Cd5S2SeTe3Zn (Cm, monoclinic) by rSCAN (remark: doubtful: it includes the strain energy of another functional's geometry) => energy of mixing from Cd6S2SeTe3 and Zn6S2SeTe3 in the Cm structure 8.187 meV/atom